| Compound | Space group | Theory | Result | measured |
|---|---|---|---|---|
| MgVMoO4 | C2221 | r2SCAN+U | largest local moment 1.69 μ_B; μ_0M_s 0.00 T; energy by which FM order is favored over the best competing order -131 meV per magnetic atom | - |
| Li$_6$PdSn | Fm-3m | r2SCAN meta-GGA | largest local moment 0.06 μ_B; μ_0M_s 0.06 T; Fermi-level spin polarization magnitude 15 % | - |
| layered perovskite potassium tetrafluoromanganate(II) | - | r2SCAN meta-GGA | largest local moment 4.18 μ_B; μ_0M_s 0.00 T; energy by which FM order is favored over the best competing order -38 meV per magnetic atom | ordered moment = 4.5 μB (tetragonal, for Mn, neutron diffraction) |
| Mn$_3$Fe | P-3m1 | DFT (PBE) | largest local moment 1.58 μ_B; μ_0M_s 0.00 T; Fermi-level spin polarization magnitude 0.0 % | - |